First-principles data

α-quartz silica, substitutional boron impurity at the silicon site (B_Si), charge +1, spin 1, about C2 symmetry, nucleus: O with 1 B at 1.41 Å and 1 Si at 1.66 Å, 2.2 Å from the atom with the most spin, mean of 2 alike / DFT-HSE06 (remark: a lower, rearranged state exists; HSE06, which gave the structure, may spread the hole too far) / principal component of A(¹⁷O) with the smallest absolute value: -1.75 MHz / ¹⁷O HFC principal value Aii (second largest in magnitude): 2.33 MHz / largest-magnitude principal value of the ¹⁷O hyperfine tensor: -79.9 MHz / core contribution to the ¹⁷O Fermi contact term: 23.9 MHz